- La2O2(O2) (space group C2/m), 600 K: DFT (r2SCAN) median MFP of heat-carrying phonons 14 nm, thermal-conductivity-weighted median phonon group velocity 2.7 km/s, median heat-carrier lifetime 4.9 ps
- Ge(TeO3)2 (space group P21/c), at 600 K: DFT (r2SCAN) median MFP of heat-carrying phonons 24 nm, thermal-conductivity-weighted median phonon group velocity 2.3 km/s, median heat-carrier lifetime 9.1 ps